First-principles data

[hybrid DFT (HSE06)] 2H-WS2 [P63/mmc], C on S's site next to Re on W's site (remark: at or just beyond a band edge in HSE06): transition level above valence band (+1/0) = 0.01 eV, transition level below conduction band (+1/0) = 1.50 eV